DFT results

PBEsol run on diffusion of Li along the Σ11 (113)[1-10] symmetric tilt GB in fcc Rh (remark: the same calculation in r2SCAN missed its lab check) finished: segregation energy from its most stable site in bulk Rh (negative if bound) = -0.16 eV